Computed values

Formula  Symmetry  Theory  Lowest optical phonon at the zone centre (negative if imaginary) [cm⁻¹]
CsKCa2As2  Pmmm  LDA  10.23